{"compound": "a-In-Ga-O (cation ratio In:Ga = 3:1)", "system": "O atom (neighbours Ga at 1.94 Å (which has 5 O), In at 2.17 Å (6 O), In at 2.26 Å (5 O), In at 2.26 Å (5 O)), quenched, defect-free, sample ID 8, 1 eV broadening applied, energy calibrant: measured ZnO peak", "method": "LAK with a full core hole on r2SCAN geometries", "remark": "such values missed their lab check; a learned potential made the glass", "onset of the O K-edge absorption (where the cross-section reaches 0.25 Mb) [eV]": 531.65, "centroid of the O K-edge absorption (over 528 to 548 eV) [eV]": 538.59, "peak energy of the O K-edge absorption (1st of 4 peaks) [eV]": 533.7, "peak energy of the O K-edge absorption (2nd of 4 peaks) [eV]": 537.5, "peak energy of the O K-edge absorption (3rd of 4 peaks) [eV]": 540.3, "peak energy of the O K-edge absorption (4th of 4 peaks) [eV]": 546.7}
{"compound": "molybdenum", "space_group": "Im-3m, cubic", "system": "Cu_Mo-C_i pair, periodic simulation cell of 108 sites", "method": "r2SCAN", "remark": "not checked against measurements; the interaction reaches far, so further shells and periodic images may matter", "binding energy (of the most stable configuration found, positive if they attract) [eV]": 0.811}